{"formula": "a-InZnO (In:Zn = 1:1)", "case": "Zn atom (bonded to 4 O at 1.94 to 2.10 Å), pristine, quenched model 5", "xc": "LAK on r2SCAN geometries", "remark": "such values missed their lab check; a learned potential made the glass", "electric quadrupole interaction constant C_Q(⁶⁷Zn) [MHz]": 20.1}
{"formula": "amorphous Ga-Zn oxide (Ga:Zn = 1:1)", "case": "Zn atom (bonded to 4 O; 2.55 Å from the defect) at interstitial H (charge +1; as a hydroxyl; nearest metals Zn at 2.3 Å, Zn at 2.3 Å, Ga at 2.4 Å, Zn at 2.5 Å and Ga at 3.0 Å)", "xc": "LAK on r2SCAN geometries", "remark": "such values missed their lab check; a learned potential made the glass; the sign means little, as η is near 1", "electric quadrupole interaction constant C_Q(⁶⁷Zn) [MHz]": 18.4}
{"formula": "amorphous phase of In-Ga-Zn-O with 5:1:3 cation stoichiometry", "case": "Zn atom (bonded to 4 O; 3.96 Å from the defect) at interstitial H (charge -1; as H on metal; nearest metals In at 1.8 Å, In at 1.9 Å, Zn at 2.7 Å, Zn at 3.4 Å and In at 3.4 Å)", "xc": "LAK on r2SCAN geometries", "remark": "such values missed their lab check; a learned potential made the glass; usually not the lowest form at this charge; includes a lasting rearrangement of the glass", "electric quadrupole interaction constant C_Q(⁶⁷Zn) [MHz]": 20.0}
{"formula": "a-GaZnO (Ga:Zn = 2:1)", "case": "Zn atom (bonded to 4 O; 2.09 Å from the defect) at an O vacancy with one H 3.5 Å away (charge -1; as H on metal; the missing O was bonded to 2 Ga and 1 Zn; the metals nearest to the vacant site are Ga at 1.3 Å, Ga at 1.8 Å, Zn at 2.1 Å, Ga at 3.2 Å and Ga at 3.5 Å)", "xc": "HSE06 on r2SCAN geometries", "remark": "such values missed their lab check; a learned potential made the glass; metals trap two of the electrons", "electric quadrupole interaction constant C_Q(⁶⁷Zn) [MHz]": -18.7}
{"formula": "InGaZnO4 in the amorphous phase", "case": "Zn atom (bonded to 4 O; 3.75 Å from the defect) at an O vacancy holding one H (charge -1; as H on metal; the missing O was bonded to 2 Ga and 1 Zn; nearest metals Ga at 1.5 Å, Ga at 1.5 Å, Zn at 2.0 Å, Zn at 3.8 Å and In at 3.8 Å)", "xc": "HSE06 on r2SCAN geometries", "remark": "such values missed their lab check; a learned potential made the glass; metals trap two of the electrons, and in HSE06 such forms are almost never as stable as charge +1", "electric quadrupole interaction constant C_Q(⁶⁷Zn) [MHz]": 26.6}
{"formula": "a-GaZnO (Ga:Zn = 1:2)", "case": "Zn atom (bonded to 4 O; 2.68 Å from the defect) at an O vacancy holding one H (charge -1; as H on metal; the missing O was bonded to 3 Ga; nearest metals Ga at 1.5 Å, Ga at 1.9 Å, Ga at 2.0 Å, Zn at 2.5 Å and Zn at 3.4 Å)", "xc": "r2SCAN", "remark": "such values missed their lab check; a learned potential made the glass; it may ionize in a larger cell; metals trap two of the electrons, and in HSE06 such forms are almost never as stable as charge +1", "electric quadrupole interaction constant C_Q(⁶⁷Zn) [MHz]": 31.1, "asymmetry parameter η of the electric field gradient tensor": 0.06}
{"formula": "amorphous In-Ga-Zn oxide (In:Ga:Zn = 2:1:2)", "case": "Zn atom (bonded to 4 O at 1.91 to 2.02 Å) (the 2nd highest in coupling of 3 such), defect-free, quenched sample 6", "xc": "r2SCAN with semicore states", "remark": "such values missed their lab check; a learned potential made the glass", "electric quadrupole interaction constant C_Q(⁶⁷Zn) [MHz]": 16.8}
{"formula": "a-GaZnO (Ga:Zn = 1:5)", "case": "Zn atom (bonded to 3 O; to 4 O without the defect; 1.43 Å from the defect) at an O vacancy with one H 2.6 Å away (charge -1; as H on metal; the missing O was bonded to 1 Ga and 2 Zn; the metals nearest to the vacant site are Zn at 1.4 Å, Zn at 1.5 Å, Zn at 1.8 Å, Ga at 2.5 Å and Zn at 2.9 Å)", "xc": "r2SCAN", "remark": "such values missed their lab check; a learned potential made the glass; it may ionize in a larger cell; metals trap two of the electrons, and in HSE06 such forms are almost never as stable as charge +1", "electric quadrupole interaction constant C_Q(⁶⁷Zn) [MHz]": -19.5, "asymmetry parameter η of the electric field gradient tensor": 0.84}
{"formula": "amorphous In-Ga-Zn oxide (In:Ga:Zn = 2:1:3)", "case": "Zn atom (bonded to 4 O at 1.93 to 2.08 Å), defect-free, quenched sample 7", "xc": "LAK on r2SCAN geometries", "remark": "such values missed their lab check; a learned potential made the glass", "electric quadrupole interaction constant C_Q(⁶⁷Zn) [MHz]": 25.5}
{"formula": "a-InZnO (In:Zn = 5:1)", "case": "Zn atom (bonded to 5 O; 2.87 Å from the defect) at an O vacancy holding two H (charge 0; as two H on metals; the missing O was bonded to 3 In; nearest metals In at 2.0 Å, In at 2.3 Å, In at 2.5 Å, Zn at 2.9 Å and In at 3.4 Å)", "xc": "HSE06 on r2SCAN geometries", "remark": "such values missed their lab check; a learned potential made the glass", "electric quadrupole interaction constant C_Q(⁶⁷Zn) [MHz]": 17.3}
{"formula": "amorphous In-Ga-Zn oxide (In:Ga:Zn = 1:3:6)", "case": "Zn atom (bonded to 5 O at 2.03 to 2.24 Å), defect-free, quenched sample 7", "xc": "LAK on r2SCAN geometries", "remark": "such values missed their lab check; a learned potential made the glass", "electric quadrupole interaction constant C_Q(⁶⁷Zn) [MHz]": 18.2}
{"formula": "a-InZnO (In:Zn = 2:1)", "case": "Zn atom (bonded to 4 O at 1.87 to 2.14 Å), pristine, quenched model 3", "xc": "r2SCAN with semicore states", "remark": "such values missed their lab check; a learned potential made the glass", "electric quadrupole interaction constant C_Q(⁶⁷Zn) [MHz]": 28.1}
{"formula": "amorphous phase of In-Ga-Zn-O with 2:3:1 cation stoichiometry", "case": "Zn atom (bonded to 4 O; 3.49 Å from the defect) at interstitial H (charge -1; as a hydroxyl; nearest metals Ga at 2.5 Å, In at 2.7 Å, Ga at 2.9 Å, In at 2.9 Å and Ga at 3.1 Å)", "xc": "LAK on r2SCAN geometries", "remark": "such values missed their lab check; a learned potential made the glass; metals trap two of the electrons, and in HSE06 such forms are almost never as stable as charge +1", "electric quadrupole interaction constant C_Q(⁶⁷Zn) [MHz]": 22.7}
{"formula": "amorphous In-Ga-Zn oxide (In:Ga:Zn = 1:4:1)", "case": "Zn atom (bonded to 4 O at 1.92 to 2.07 Å), defect-free, quenched sample 6", "xc": "r2SCAN with semicore states", "remark": "such values missed their lab check; a learned potential made the glass", "electric quadrupole interaction constant C_Q(⁶⁷Zn) [MHz]": -20.8}
{"formula": "a-InZnO (In:Zn = 1:5)", "case": "Zn atom (bonded to 4 O at 1.88 to 2.02 Å), pristine, quenched model 4", "xc": "r2SCAN with semicore states", "remark": "such values missed their lab check; a learned potential made the glass", "electric quadrupole interaction constant C_Q(⁶⁷Zn) [MHz]": -23.0}
{"formula": "amorphous phase of In-Ga-Zn-O with 1:2:1 cation stoichiometry", "case": "Zn atom (bonded to 5 O at 1.99 to 2.14 Å), pristine, quenched model 5", "xc": "r2SCAN with semicore states", "remark": "such values missed their lab check; a learned potential made the glass", "electric quadrupole interaction constant C_Q(⁶⁷Zn) [MHz]": 19.4}